DFT results

| Crystal | System | Theory | Remark | Thermodynamically stable charge state with E_F at the valence band maximum of amorphous InGaZnO4 [e] | Charge state of lowest formation energy at the conduction band minimum of amorphous InGaZnO4 [e] |
|---|---|---|---|---|---|
| vacant O site near the boundary between non-crystalline Al2O3 and non-crystalline InGaZnO4 | site in the amorphous InGaZnO4 film, 6.4 Å off interface 1, bonds to 2 indium and 2 zinc | TASK | one site in one model; shallow levels aren't counted; the defect moves or rebonds away from this site; a lower structure may be missing | 2 | 0.00 |